## monoclinic ordered SnS1.5Se0.5 [Pm]
DFT-HSE06 results
remark: doubtful: it includes the strain energy of another functional's geometry
E − E(P21/m ordering): 1.462 meV per atom